r2SCAN predicts that ZrSi2-type HfGe2 (-2% uniaxial strain parallel to [001]) has a longest distance from Ge to its first shell of neighbours of 2.874 Å and a mean transverse strain of 0.648 %. r2SCAN gives Ba2CuNiGe6 [Amm2] (at 4 GPa) a longest distance from Ge to its first shell of neighbours of 2.703 Å and a change in volume of -4.958 %. HSE06 predicts that Cd4 Ge1 O8 Sn1 [No. 12] ((010) in-plane biaxial strain of +1%) has a longest distance from Ge to its first shell of neighbours of 2.011 Å and a strain normal to the (010) plane of -1.108 %.